According to r²SCAN+rVV10, SrYScTe4 in Pnma has a shear modulus of 24 GPa and a Young's modulus of 61 GPa.

According to a model fitted to full electron-phonon transport (PBEsol, on bands fitted to HSE06's), K2AgP in Cmcm has a best power factor with electrons, as a mean over directions, by a model fitted to full matrix elements of 5.0 μW/(cm K²).

At the DFT (r2SCAN) level, SrMgPd in No. 14 shows a ratio of the second-greatest to the greatest of the three principal plasma energies of 0.89, a share of sunlight that a flat surface absorbs of 34 %, a transmittance of daylight through a film 10 nm thick of 45 %, a plasmonic quality −ε1/ε2 at 633 nm of 0.98, a reflectance at 633 nm of 67 % and a contrast of the reflectance between polarisations at 633 nm of 17 points.

According to r²SCAN0, SrZn2O3 in No. 36 has an electronic permittivity of 3.30, a lowest optical vibration at Γ of 86 cm⁻¹ and a highest vibration at Γ, with the longitudinal shift of 606 cm⁻¹.

According to DFT (r2SCAN), PrPd3O4 in No. 223 has a formation energy of -1.51 eV/atom.

At the Boltzmann equation in r²SCAN level, Na3GeTe3 in P21/c shows a mean width of the phonons, as a share of their frequency, at 300 K by the Boltzmann equation in r2SCAN of 15.83 %.

At the Boltzmann equation in r²SCAN level, In2Ti2O7 in No. 12 shows a share of the lattice thermal conductivity that is tunnelling between modes at 300 K by the Boltzmann equation in r2SCAN of 6.47 %, a ratio of the lattice thermal conductivity in r2SCAN at 300 K in the best direction to that in the worst of 1.12, a lattice thermal conductivity in r2SCAN at 300 K in the worst direction of 5.81 W/(m K), a mean width of the phonons, as a share of their frequency, in r2SCAN at 300 K of 3.2 % and a mean lattice thermal conductivity at 300 K by the Boltzmann equation in r2SCAN of 6.13 W/(m K).

According to r²SCAN+U, Li3Fe5Cr10O24 in No. 8 has a formation energy of -2.19 eV/atom.